crystal	symmetry	method	result
Na₂MnUN₄	P2/m, #10	r2SCAN	2p orbital population per N atom (occupied states) 4.0; centre of gravity of the occupied N 2p states with respect to the top of the valence band -2.76 eV
K₃NaSn₃Se₈	P4/nbm, #125	r²SCAN+rVV10	3p orbital population per K atom (occupied states) 6.0; centre of gravity of the occupied K 3p states with respect to the top of the valence band -12.99 eV; 5s orbital population per Sn atom (occupied states) 1.3; centre of gravity of the occupied Sn 5s states with respect to the top of the valence band -7.47 eV; 5p orbital population per Sn atom (occupied states) 2.1; 4p orbital population per Se atom (occupied states) 4.7
C15H16N2O4	P-1	r²SCAN+rVV10	2p orbital population per N atom (occupied states) 3.8; centre of gravity of the occupied N 2p states with respect to the top of the valence band -5.05 eV
MnCo₅Zn₂	I4/mmm, #139	r2SCAN	3d orbital population per Mn atom (occupied states) 5.8; occupied Mn 3d band center relative to the Fermi level -2.11 eV; 3d orbital population per Co atom (occupied states) 7.9; occupied Co 3d band center relative to the Fermi level -2.36 eV; 3d orbital population per Zn atom (occupied states) 10; occupied Zn 3d band center relative to the Fermi level -7.27 eV
YRh₂In₅	Immm, #71	r2SCAN	4d orbital population per Y atom (occupied states) 1.8; occupied Y 4d band center relative to the Fermi level -2.05 eV; 4d orbital population per Rh atom (occupied states) 8.5; occupied Rh 4d band center relative to the Fermi level -2.27 eV; 5s orbital population per In atom (occupied states) 1.0; occupied In 5s band center relative to the Fermi level -6.00 eV
Sr₄In₃Ge	Pmm2, #25	r2SCAN	5s orbital population per In atom (occupied states) 1.4; occupied In 5s band center relative to the Fermi level -5.18 eV; 5p orbital population per In atom (occupied states) 2.8; occupied In 5p band center relative to the Fermi level -1.41 eV; 4s orbital population per Ge atom (occupied states) 1.6; occupied Ge 4s band center relative to the Fermi level -7.79 eV
hexagonal YbCu₅	-	r2SCAN	5d orbital population per Yb atom (occupied states) 2.2; occupied Yb 5d band center relative to the Fermi level -3.54 eV; 4f orbital population per Yb atom (occupied states) 13.7; occupied Yb 4f band center relative to the Fermi level -0.31 eV; 3d orbital population per Cu atom (occupied states) 9.8; occupied Cu 3d band center relative to the Fermi level -3.24 eV
MnSn₂	I4/mcm, #140	r2SCAN	3d orbital population per Mn atom (occupied states) 5.7; occupied Mn 3d band center relative to the Fermi level -2.81 eV; 5s orbital population per Sn atom (occupied states) 1.6; occupied Sn 5s band center relative to the Fermi level -7.03 eV; 5p orbital population per Sn atom (occupied states) 2.6; occupied Sn 5p band center relative to the Fermi level -3.35 eV
Ti₆BSe₂	P-62m, #189	r2SCAN	3d orbital population per Ti atom (occupied states) 3.0; occupied Ti 3d band center relative to the Fermi level -1.99 eV; 2p orbital population per B atom (occupied states) 2.8; occupied B 2p band center relative to the Fermi level -3.03 eV; 4p orbital population per Se atom (occupied states) 4.5; occupied Se 4p band center relative to the Fermi level -6.24 eV
CaTi₂O₅	Cmcm, #63	r2SCAN	3d orbital population per Ti atom (occupied states) 2.0; centre of gravity of the occupied Ti 3d states with respect to the top of the valence band -2.52 eV; 2p orbital population per O atom (occupied states) 4.9; centre of gravity of the occupied O 2p states with respect to the top of the valence band -1.92 eV
Gd₄PdCd	F-43m, #216	r2SCAN	5d orbital population per Gd atom (occupied states) 2.2; occupied Gd 5d band center relative to the Fermi level -1.50 eV; 4f orbital population per Gd atom (occupied states) 7.0; occupied Gd 4f band center relative to the Fermi level -5.68 eV; 4d orbital population per Pd atom (occupied states) 9.2; occupied Pd 4d band center relative to the Fermi level -3.80 eV
TlGeBr₂Cl	Cm, #8	r²SCAN+rVV10	4p orbital population per Br atom (occupied states) 5.3; centre of gravity of the occupied Br 4p states with respect to the top of the valence band -3.54 eV; 3p orbital population per Cl atom (occupied states) 5.4; centre of gravity of the occupied Cl 3p states with respect to the top of the valence band -4.12 eV